{"formula": "Mg₃Cd₅Se₂Te₆", "sg": "R3m, no. 160", "case": "neutral vacant Se site (VSe) (next to 4 Cd), 48-atom cell", "xc": "HSE06@PBE", "computed maximum gap around the Fermi energy [eV]": 1.809, "computed E_LUMO − E_HOMO [eV]": 1.809}